Simulation summary

gaseous GaBrI, name: bromoiodogallium / ωB97X-D3(BJ) / ZPVE: 0.038 eV
a-Si3N4 (4.3 F nm⁻², 4.3 NH nm⁻²), etch step (*N)3SiF + HCl(g) → (*N)2SiClF + *NH (HCl breaking the Si-N back bond), Si site with initial bond lengths Si-F 1.58 Å and Si-N 1.73, 1.77, 1.80 Å, breaking the 1.77 Å bond, 1.16 nm² cell / HSE06-D3(BJ)//r²SCAN+rVV10 (remark: not checked against measurements; one patch of a glass that a learned potential made; one site of one small amorphous model; the surface is metastable, as it has a lower form) / initial-state adsorption energy Ead (negative for binding): -0.42 eV / reaction energy ΔE at the best site identified (product minus isolated reactants): -1.43 eV
cubic AlP, substitutional Be impurity at the Al site, 1×10²⁰ cm⁻³ of defects in the -1 charge state, neglecting phonon-carrier scattering / HSE06 (partly with r²SCAN force constants) + T-matrix and Boltzmann transport (remark: the same calculation in r2SCAN missed its lab check on dopants that give free carriers) / lattice thermal conductivity at 300 K with defect scattering from the mass difference only: 88.9 W/m-K
MoO2Cl2 adsorption on fluorinated β-Ga2O3(010) (2.9 F_t and 8.7 F_br per nm²), undissociated, 0.73 molecules/nm² / ωB97M-V//r²SCAN+rVV10 (remark: not checked against measurements; the surface is metastable, as it has a lower form) / Ead (negative values indicate attraction to the surface): -1.62 eV
fluorinated (-111) facet of m-ZrO2 carrying 18.0 F per square nanometre, reaction Zr* + 4 F* + pyridine(g) → Zr vacancy + ZrF4(py)(g) (py = pyridine) at a top Zr atom (originally bonded to already come out onto the surface, 6.4 Å from its site, and has 6 F), 1.33 nm² cell of a rebuilt version of the surface / HSE06-D3(BJ)//r²SCAN+rVV10 (remark: not checked against measurements; the surface has many rebuilt forms, and lower ones may exist; the surface is metastable, as it has a lower form) / overall reaction energy, normalised to the number of atoms removed: 1.39 eV
gaseous CFBr3, name: tribromofluoromethane / r²SCAN-D4//ωB97X-D3(BJ) (remark: this method's mean absolute error is over its lab check's limit) / vertical ionization energy: 10.00 eV
the gas-phase dissociation MoBr(CO)2⁻ → MoBr(CO)⁻ + CO / ωB97M-V//ωB97X-D3(BJ) (remark: not checked against measurements) / reaction energy for dissociation at 0 K: 2.11 eV
amorphous In-Ga-Zn oxide (In:Ga:Zn = 1:1:2), Zn atom (bonded to 5 O; to 4 O without the defect; 2.44 Å from the defect) at interstitial H (charge -1; as a hydroxyl; nearest metals Zn at 2.4 Å, Zn at 2.5 Å, Zn at 2.6 Å, In at 2.8 Å and Zn at 3.1 Å) / HSE06 on r²SCAN geometries (remark: such values missed their lab check; a learned potential made the glass; it may ionize in a larger cell; metals trap two of the electrons, and in HSE06 such forms are almost never as stable as charge +1) / nuclear quadrupole coupling constant C_Q of ⁶⁷Zn: -19.8 MHz